Crystal & Functional & Remark & Result \\
\hline
cubic Al(100) on top of orthorhombic CaTiO3(010) & r2SCAN+rVV10 & - & minimum distance across the interface d_min 1.82 angstrom; interface dipole Δ 2.78 eV \\
Cu3Au(111) on AlF3(11−20) (rhombohedral trifluoride structure) & r2SCAN+rVV10 & this method failed a lab check: a work of adhesion's change between two substrates & interfacial work of separation 0.28 J m-2; work of adhesion (capped at twice the metal surface energy) 0.28 J m-2; Young–Dupré contact angle 146 deg \\